Computed values

With PBE0@PBE, we obtain for corundum-type In2O3 [R-3c] (-1% biaxial strain in the (0001) plane) a theoretical smallest direct gap of 3.170 eV. Experimentally, unstrained In2O3 (Ia-3) has a band gap of 2.89 eV.